DFT results

HSE06@PBE gives the CsSbF6 (11-20) surface (space group No. 148) (4.1 Å film) a theoretical band gap of 7.7 eV.
PW91 predicts that the CaCd2As2 (11-20) surface (space group No. 164) (8.9 Å film) has a theoretical band gap of 0.4 eV.
HSE06@PBE predicts that ordered In0.5Ga0.5AlO3 (space group No. 8) has a theoretical band gap of 4.4 eV.
r²SCAN gives the (001) surface of NaBH4 (space group P42/nmc) (8.7 Å film) a theoretical band gap of 6.6 eV.